the (110) L-Mg₂NF surface (t_film = 5.9 Å) was studied in r²SCAN, where its surface formation energy equals 2.2 J/m2.
the (100) orthorhombic Sr₂OTe surface (space group Cmcm) (t_film = 10.6 Å) was studied in HISS (remark: doubtful: it includes the strain energy of another functional's geometry), where its surface formation energy equals 0.7 J/m2.
the (010) orthorhombic Cu₂GeTe₃ surface (space group Imm2) (t_film = 12.6 Å) was studied in HSE12s (remark: doubtful: it includes the strain energy of another functional's geometry), where its surface formation energy equals 0.3 J/m2.
Within PBEsol, the (001) surface of RhCo3Ni2Al6 (space group C2/m) (18.3 Å film) is found to have a surface formation energy of 2.0 J/m2.
the (001) monoclinic Pd₆PtMo₂ surface (space group C2/m) (t_film = 11.6 Å) was studied in EAM (force field), where its surface formation energy equals 1.8 J/m2.
Within r²SCAN, the (110) monoclinic Al₃Ag₄ surface (space group C2/m) (t_film = 8.3 Å) is found to have a surface formation energy of 1.0 J/m2.
Within PBEsol, the (100) tetragonal TlAgI₂ surface (space group I4/mcm) (t_film = 4.1 Å) is found to have a surface formation energy of 0.1 J/m2.
Within mBEEF, the (010) orthorhombic CoNb surface (space group Pnma) (t_film = 5.9 Å) (remark: doubtful: it includes the strain energy of another functional's geometry) is found to have a surface formation energy of 2.6 J/m2.
Within PET-OMat-S (machine-learned potential), the (100) orthorhombic AgBaSi surface (space group Immm) (t_film = 4.5 Å) is found to have a surface formation energy of 0.6 J/m2.
the (010) orthorhombic Zn₅Co₂La surface (space group Immm) (t_film = 10.8 Å) was studied in SevenNet-l3i5 (machine-learned potential), where its surface formation energy equals 1.0 J/m2.
Within r²SCAN+SOC, the (112̄0) rhombohedral NbTa₂VC₄ surface (space group R3̄m) (t_film = 4.6 Å) (remark: doubtful: it includes the strain energy of another functional's geometry) is found to have a surface formation energy of 3.5 J/m2.
the (110) cubic PdRuYLa surface (space group F4̄3m) (t_film = 9.9 Å) was studied in MACE-MPA-0 (machine-learned potential), where its surface formation energy equals 0.8 J/m2.
Within HISS, the (110) surface of Sc4RuPd3 (space group P4/mmm) (11.3 Å film) (remark: doubtful: it includes the strain energy of another functional's geometry) is found to have a surface formation energy of 1.6 J/m2.
the (100) monoclinic Zn₂AgPd₈ surface (space group C2/m) (t_film = 19.6 Å) was studied in r²SCAN+SOC (remark: doubtful: it includes the strain energy of another functional's geometry), where its surface formation energy equals 1.7 J/m2.
the (0001) hexagonal Ga₂Mg surface (space group P6₃/mmc) (t_film = 13.6 Å) was studied in mBEEF (remark: doubtful: it includes the strain energy of another functional's geometry), where its surface formation energy equals 1.5 J/m2.
Experiment gives BaF2 (Fm-3m) a surface energy of 0.28 J/m² (single crystal, solid-vapour). Within PET-MAD-S 1.6 (machine-learned potential), the (110) cubic BaF₂ surface (t_film = 10.9 Å) is found to have a surface formation energy of 0.5 J/m2.
Within MACE-MPA-0 (machine-learned potential), the (101) surface of FeCo5 (space group P4/mmm) (14.3 Å film) is found to have a surface formation energy of 2.4 J/m2.
the (110) half-Heusler BiNiZr surface (t_film = 11.0 Å) was studied in PET-OMat-S (machine-learned potential), where its surface formation energy equals 0.8 J/m2.
the (100) tetragonal MnCaSb₂ surface (space group P4/nmm) (t_film = 8.6 Å) was studied in mBEEF (remark: not the ground state; doubtful: it includes the strain energy of another functional's geometry), where its surface formation energy equals 0.8 J/m2.
the (001) tetragonal Zn₂Fe surface (space group I4₁/amd) (t_film = 5.4 Å) was studied in MACE-MPA-0 (machine-learned potential), where its surface formation energy equals 1.6 J/m2.
The (100) surface of In2AlSb3 (space group Pmmn) (10.0 Å film) was studied in HSE06 (remark: doubtful: it includes the strain energy of another functional's geometry), where its surface formation energy equals 0.3 J/m2.
the (010) monoclinic AlInTe₃ surface (space group Cc) (t_film = 6.4 Å) was studied in N12-SX (remark: doubtful: it includes the strain energy of another functional's geometry), where its surface formation energy equals 0.3 J/m2.
the (101̄0) hexagonal GaNi₂La surface (space group P6₃/mmc) (t_film = 14.4 Å) was studied in HSE06 (remark: doubtful: it includes the strain energy of another functional's geometry), where its surface formation energy equals 1.6 J/m2.
Within HISS, the (101) surface of Ti5Ru4Al (space group P4/mmm) (12.0 Å film) (remark: doubtful: it includes the strain energy of another functional's geometry) is found to have a surface formation energy of 2.9 J/m2.